## Mg3Zn2Se2Te3 in R3m, +3% biaxial strain in the (10-10) plane, other dimensions held
hybrid DFT (HSE06) results
calculated smallest direct gap: 1.632 eV

## HfZrNbTe$_{6}$ in P3m1, +0.8% isotropic strain within the (0001) plane
r2SCAN+rVV10 results
lattice constant a: 3.913 Å
lattice constant c: 20.21 Å
density: 6.991 g/cm³
mean distance to the nearest neighbour: 2.868 Å
shortest distance from Zr to its first shell of neighbours: 2.891 Å
longest distance from Zr to its first shell of neighbours: 2.892 Å

## Cs$_{2}$SiS$_{3}$ in C2/m
DFT (r2SCAN) results
static permittivity: 7.2

## AuIn2 in I4/mcm
SevenNet-l3i5 (machine-learned potential) results
remark: doubtful: it relaxed to a cell whose proportions differ from the given one's by over 8%; without LO-TO splitting
top optical phonon: 119 cm⁻¹

## BaIn$_{2}$Se$_{4}$ in I422
MACE-MPA-0 (machine-learned potential) results
elastic constant C44: 11.40 GPa
highest zone-centre vibration of the computed cell: 225.2 cm⁻¹
Poisson's ratio (Hill average): 0.266
longitudinal speed of sound in a polycrystal: 2.777 km/s
transverse speed of sound in a polycrystal: 1.567 km/s
elastic Debye temperature: 162.1 K

## Zn$_{7}$S$_{6}$Se in R3m
Stillinger-Weber (force field) results
bulk modulus: 82 GPa

## SrLaCu4Si4 in Cmmm
DFT (LDA) results
energy of formation: -0.53 eV per atom

## SrMg$_{2}$Si$_{2}$ in I4/mmm, at the lattice parameters of BaMg$_{2}$Si$_{2}$
SCAN+rVV10 results
density of states within about 0.2 eV of the Fermi level: 0.210 states/eV per atom